Calculated properties

Compound	Space group	Case	Method	Result
Ni2Se3	R-3c	(10-11) face, d_slab = 5.0 Å	PBEsol+DMFT	long-time d-shell moment in the paramagnet (maximum over sites) 0.109 μ_B; instantaneous d-shell moment (maximum over sites) 1.091 μ_B; quasiparticle mass enhancement 1/Z 1.250
RbHg2F5	Immm	Ga_Hg, site fraction 1/10	WC	computed maximum bandgap in the neighbourhood of the Fermi energy 1.371 eV; computed HOMO-LUMO gap 0.000 eV
scandium digermanide	C2/c	V_Ge⁰ (site 1 of 3), 48-atom host supercell	DFT (PBEsol)	electronic DOS in a window of about ±0.4 eV centered on the Fermi energy 0.435 states/eV per atom
Ti3Mo2	-	thin film exposing the (0001) face, ≈9-Å-thick layer, film plane {111} in the underlying cubic frame, outermost Ti exchanged for V	MS0	electronic DOS in a window of about ±0.2 eV centered on the Fermi energy 0.784 states/eV per atom; spin polarization near the Fermi level 3.53 %; maximum atom-resolved spin moment 1.689 μ_B